First-principles data

Q: What does rev-vdW-DF2 give for monoclinic PdNb2TeSe5 in Cm (remark: doubtful: it includes the strain energy of another functional's geometry)?
A: The mixing energy relative to PdNb2Se6 and PdNb2Te6 in the C2/m structure is -1.416 meV atom⁻¹.